Simulation summary

Crystal  Space group  System  Functional  Result
SnAuZnLi  F4̄3m, no. 216  at 4.5 GPa  DFT-r2SCAN  lattice constant a 6.425 Å; volumetric mass density 9.715 g/cm^3; mean nearest-neighbour (NN) spacing 2.782 Å; shortest center-to-vertex distance in the Sn coordination polyhedron 2.782 Å; longest Sn bond length in the first coordination shell 2.782 Å; volume change -4.961 %
Sc6InN7  R-3m  -  DFT-PBEsol  lattice constant a 3.188 Å; c-axis lattice parameter 54.35 Å; volumetric mass density 5.026 g/cm^3; mean nearest-neighbour (NN) spacing 2.242 Å; shortest center-to-vertex distance in the In coordination polyhedron 2.298 Å; longest In bond length in the first coordination shell 2.298 Å